Computed values

| crystal | space group | case | method | remark | result |
|---|---|---|---|---|---|
| gas-phase ligand-exchange reaction RhHCl₂ + BH₃ → RhH₂Cl + BH₂Cl | - | - | r2SCAN-D4//ωB97X-D3(BJ) | not checked against measurements | enthalpy of reaction at 298 K -51.6 kJ mol⁻¹ |
| ordered Hf₀.₅Zr₀.₅O₂ | No. 7 | Zr-site Y, spin magnetic moments of 2 and 1 μB in charge states +1 and 0, respectively | HSE | the same atoms are lower as another defect; the host itself traps this carrier about as well | donor level (0/+) above E_v 0.44 eV; donor level (0/+) below E_c 5.18 eV |
| aqueous hydrolysis of Si(OH)F₂-OH at the Si–O linkage | - | 3 additional explicit water molecules, pure water, associative mechanism | LC-ωPBE-D3(BJ)/SMD//B3LYP-D4 | this method missed its lab check; the change with temperature is unreliable | log₁₀(k_TST/s⁻¹) per bond (pure H₂O, 80 °C) 7.1; log₁₀(k_TST/s⁻¹) per bond (pure H₂O, 160 °C) 6.7 |
| amorphous In-Ga oxide (In:Ga = 1:1) | - | O atom (bonded to 2 In and 1 Ga; 3.20 Å from the defect) at an O vacancy holding one H (charge +1; as H on metal; the missing O was bonded to 1 In and 2 Ga; nearest metals Ga at 1.9 Å, Ga at 1.9 Å, In at 2.4 Å, In at 3.4 Å and Ga at 3.5 Å) | LAK on r2SCAN geometries | such values missed their lab check; a learned potential made the glass | electric quadrupole coupling constant C_Q of the O-17 nucleus 5.68 MHz |
| one Zr atom on suspended single-layer 1T-SnS₂ with a closest-spaced pair of V_S, one per face | - | - | rev-vdW-DF2 on r2SCAN+rVV10 geometries | the same calculation in r2SCAN+rVV10 missed its lab check; a lower state that displaces an atom of the sheet isn't counted | binding strength at the deepest site, measured from the isolated atom (positive if bound) 7.75 eV; ΔE at the most stable site, relative to an adatom on the defect-free sheet -0.81 eV |
| tetragonal CNTi₂ | No. 141 | Ti-site Na, chemically ordered alloy | r²SCAN | - | net Bader charge of sodium 0.80 e; Na magnetic moment 0 μ_B; trace of the relaxation volume tensor 3.2 Å³; closest Na-N contact 2.21 Å; closest Na-C contact 2.24 Å |
| In in place of one Zr atom 1.1 Å below the Si-terminated ZrSi2(021) surface | - | axes c < a < b, In relaxes off the site | RPBE on rescaled rev-vdW-DF2 geometries | the same calculation in rev-vdW-DF2 missed its lab check on pure metals | substitutional incorporation energy (In source: gaseous InH₃ minus 3/2 H₂, Zr sink: crystalline Zr) 0.91 eV |
| CH₃O adsorbate on Al/Cu-terminated η2-CuAl(001) slab (axes b < c < a) | - | - | optB88-vdW//rev-vdW-DF2 | the same calculation in rev-vdW-DF2 missed its lab check | formation energy taking CH₄(g), H₂O(g) and H₂(g) as reference states -0.58 eV |
| Fe monomer on Ag(100) | - | - | transition-state theory on RPBE with r2SCAN+rVV10's prefactor | the same calculation in r2SCAN+rVV10 missed its lab check on barriers; the prefactor is assumed, and may be tenfold off | adatom-surface atom exchange rate per path at 25 °C 1.3e+08 s⁻¹; adatom-surface atom exchange rate per path at 100 °C 1e+09 s⁻¹; adatom-surface atom exchange rate per path at 250 °C 1.1e+10 s⁻¹; adatom-surface atom exchange rate per path at 400 °C 4.1e+10 s⁻¹ |
| W_Hf near the amorphous HfO₂/WS₂ monolayer heterointerface | - | layer: amorphous HfO₂, distance from interface 1: 2.2 Å, bonded atoms: 7 O | r2SCAN+rVV10 | one site in one model; not converged with the cell's size; its depth differs with its charge; the same calculation in HSE06 missed its lab check | trap energy above the valence band of 1L WS₂, +2/+1 transition 1.57 eV |
| m-zirconia | - | H–Ta defect pair (Hᵢ–Ta_Zr), charge +1, spin 1/2, about C1 symmetry, nucleus: Zr with 7 O at 2.05 to 2.25 Å, 3.4 Å from the atom with the most spin | r2SCAN on HSE06 geometries | hardly checked against measurements for such a metal; this charge is never the stable one; the isotropic part is numerically unsure by about 3 MHz; the isotropic part lacks core polarization; in a test radical the isotropic part was over 25% off the all-electron value | a_iso(⁹¹Zr) -9.93 MHz |
| W(C2H4)Cl5 adsorbed on W(110) | - | - | rev-vdW-DF2 | some starts fell apart, so it may be short-lived | net adsorbate charge (Bader partitioning of the electron density) -1.24 e; adsorption-induced work function change at a coverage of one adsorbate per 1.14 nm² 0.02 eV; harmonic ν_max of the adsorbate 3080 cm-1 |
| AlI₃* dissociation into AlI₂* and I* on Al-terminated Al₃Ti(110) with 10.0 preadsorbed Cl atoms per nm² | - | periodic surface cell of 1.4 square nanometres | harmonic transition-state theory on r2SCAN+rVV10//rev-vdW-DF2 | the same calculation in rev-vdW-DF2 missed its lab check on clean surfaces' barriers; the layer has a lower arrangement that the search missed; the surface itself rearranges; may include the slab's own magnetism; may include a further rebuilding of the surface; may be too fast, as any rise to the separated fragments isn't counted | log10 of the probability of reaction per impinging gas molecule at 300 °C, provided the layer does not block it -9.3 |
| amorphous Al₂O₃ on an amorphous InGaZnO₄ substrate | - | Al atom (bonded to 4 O at 1.69 to 1.82 Å; 2.8 Å from the defect's centre; 4.0 Å into the amorphous Al2O3 from the interface) at an O vacancy with added N (charge +4; spin moment 1 μB; 1.5 Å into the amorphous Al2O3 from the interface) in a stack | HSE06 ΔSCF | atoms' shifts narrowly missed their lab check; one small model of the interface; the mean of any spin-split line; includes a wider rearrangement of the stack; an unsure alignment; atoms move off their sites; the frozen core made Al's shifts 12% off in test molecules | ΔE_B(Al 2p) referenced to the average line position inside the a-Al₂O₃ layer without the defect 0.61 eV |
| tetragonal ordered Mg₀.₅Zn₀.₅Se | No. 115 | Zn-site Fe, chemically ordered alloy | r2SCAN+rVV10 | - | nearest-neighbour Fe–Se distance, charge state +1 2.42 Å; iron displacement from the lattice site in the +1 charge state 0.00 Å; nearest-neighbour Fe–Se distance, charge state 0 2.47 Å; iron displacement from the lattice site in the 0 charge state 0.01 Å |
| cubic sodium chloride | No. 225 | tensile loading in the [111] direction, uniaxial stress state | r²SCAN | past the first instability in r2SCAN | lateral strain ε_lat normal to the plane containing the load axis and [11̄0] at 52.5% longitudinal tensile strain 0.4 %; lateral strain ε_lat normal to the plane containing the load axis and [11̄0] at 55% longitudinal tensile strain 1.1 %; lateral strain ε_lat normal to the plane containing the load axis and [11̄0] at 57.5% longitudinal tensile strain 1.8 %; lateral strain ε_lat normal to the plane containing the load axis and [11̄0] at 60% longitudinal tensile strain 2.7 % |
| the gas-phase dissociation Nb(iPr)F4 → NbF4 + iPr | - | - | PBE0-D3(BJ)//ωB97X-D3(BJ) | not checked against measurements | D_0 2.02 eV |
| one W adatom on 0.25 ML S/Cu(100) | - | - | GGA-PBEsol | not checked against measurements; the adatom is metastable, as it's lower once it enters or rearranges the surface; it may sink or react before it hops; the added element's arrangement is assumed | minimum activation energy for surface diffusion by hopping 1.202 eV |
| fully OH-passivated Si(111) (one group on each first-layer atom) | - | band of the torsion of OH bonded to Si (2 modes per cell) at the reacting site before the step O-H* + MoO2Cl2 → O-MoO2Cl* + HCl, slab model with a cell area of 1.2 nm² | rev-vdW-DF2 | not checked against measurements; an idealized termination; less sure, as it couples to atoms that were held | IR intensity per cell with the field normal to the surface 0.1 km/mol |
| molybdenum | No. 229 | ordered Cr-for-Mo substitution (1 per 16 Mo sites), neutral Mo₁₅Cr supercell, space group Pm-3m | r²SCAN | good to about 1 Å³ | volume difference from the pure host crystal per chromium atom -3.8 Å³ |
| rhombohedral bismuth | No. 166 | (112̄0) slab, A7 structure, 15.9 Å slab, with a stepped cut in a cell of 7.85 × 8.69 Å at 108°, for the Bi atom 1.77 Å below the outermost atom | r²SCAN | may depend on the slab's thickness | QTAIM atomic charge 0.01 e; nearest-neighbor Bi-Bi distance 3.022 Å |
| the reaction SiH3N(C(CH3)(NCH3))(CH3)* → Me-amd* + SiH3* on Co(0001) | - | Me-amd: N,N'-dimethylacetamidinate | RPBE//rev-vdW-DF2 | it probably has a faster way to split; only an estimate, as no saddle converged; a reactant or product has no intact minimum | transition-state energy referenced to the vapor-phase reactant 0.44 eV |
| inward S diffusion at stepped Rh(211) | - | S areal density 1.4 nm⁻², from the energetically preferred site in the top 2.15 Å to that 2.15–4.3 Å below the surface | RPBE on rescaled rev-vdW-DF2 geometries | not checked against measurements; a host atom moved far off its site; the saddle leads to a state with a displaced host atom; not the effective barrier, as the route passes a lower minimum that would trap the atom | energy of the saddle point relative to the starting site, without zero-point energy 2.13 eV |
| a-SiOCN (11 at.% H, Si₄₀O₄₀N₁₈C₁₀H₁₄ supercell) | - | reaction Si-O + CH3OH → Si-OCH3 + H-O of one molecule with one Si-O bond, single reaction site picked for a low TS: breaking bond 1.63 Å, first shell of attacked Si 4 O, first shell of leaving O 2 Si, angle at leaving atom 144° | r2SCAN+rVV10 | barely checked against measurements; the glass is a bond-switching model; probably about 0.2 eV too low, to judge by coupled cluster on molecules | reaction barrier measured from the free molecule and the empty glass 0.00 eV; reaction barrier measured from the molecule's most stable state beside the bond 0.81 eV |